Computed values

r2SCAN+rVV10 predicts that C7H14O2Cl2 (P1) has a modulus of rigidity of 6.2 GPa, a modulus of elasticity in tension of 16.4 GPa, a Poisson's ratio ν of 0.31, a ρ_calc of 1.43 g cm⁻³, an incompressibility K of 11.5 GPa and an A^U of 6.4.
r²SCAN gives triclinic Cr2CuBaO8 (P-1) a total magnetic moment per atom of 0.08 μB/atom.